BEEF-vdW run on CaLaCu [Cmcm], in the unit cell of CaLaNi finished: calculated band gap = 0.00 eV